DFT results

1. the reaction Si(CH3)(N(CH3)2)* → N(CH3)2* + SiCH3* on Mo(110): harmonic transition-state theory on optB88-vdW//rev-vdW-DF2 (remark: the same calculation in rev-vdW-DF2 missed its lab check on barriers) log₁₀ of the forward rate constant kf (s⁻¹) at 200 °C 10.5, log₁₀ of the forward rate constant kf (s⁻¹) at 300 °C 10.9, log₁₀ of the forward rate constant kf (s⁻¹) at 400 °C 11.2, log10 of the reverse reaction rate per site in s⁻¹ at unit coverages and 300 °C 5.3
2. H-transfer step from adsorbed CH2C(CH)OH to the Ru(0001) surface, CH2C(CH)OH* → CH2C(CH)O* + H*: harmonic transition-state theory on rev-vdW-DF2 (remark: this method missed its lab check on barriers) log₁₀ of the forward rate constant kf (s⁻¹) at 200 °C 7.4, log₁₀ of the forward rate constant kf (s⁻¹) at 300 °C 8.4, log₁₀ of the forward rate constant kf (s⁻¹) at 400 °C 9.1, log10 of the reverse reaction rate per site in s⁻¹ at unit coverages and 300 °C 5.4